GGA-PBEsol gives In-site Pb in cubic scandium indium oxide (Sc6In2O) [#225] (substituted fraction x = 1/8) a ΔE_sub of 0.15 eV.

r2SCAN+rVV10 gives Pt-site Ni in cubic LiLaPtSn intermetallic [#216] (substituted fraction x = 1/8) a ΔE_sub of 1.42 eV.

GGA-PBEsol gives a neutral vacancy on the Al sublattice in triclinic cobalt aluminum silicide (Co3AlSi5) [#2] (36-site supercell) a N(E) within ~0.4 eV of E_F of 0.510 states/eV per atom.

WC predicts that a neutral Se vacancy (site 3 of 3) in a sheet of In2Ga2Se3Te (32-atom cell, from the pure elements) (remark: doubtful: it includes the strain energy of another functional's geometry) has a formation enthalpy of 2.12 eV.

MACE-MPA-0 (machine-learned potential) predicts that monoclinic Sn2HgO2Cl2 [#12] has a Θ_D (elastic) of 141.2 K.

GGA-PBEsol gives monoclinic vanadium nickel silicide (V2NiSi2) [#12] a N(E) within ~0.4 eV of E_F of 0.664 states/eV per atom.

DFT-LDA predicts that the (001) surface of tetragonal nickel telluride (Ni8Te) [#139] (thickness t = 7.2 Å) (remark: doubtful: it includes the strain energy of another functional's geometry) has a surface energy σ of 2.54 J/m2.

BEEF-vdW gives the (10-10) surface of Nb2PtAl3 [P63/mmc] (13.5 Å film) a N(E) within ~0.2 eV of E_F of 0.533 states/eV per atom.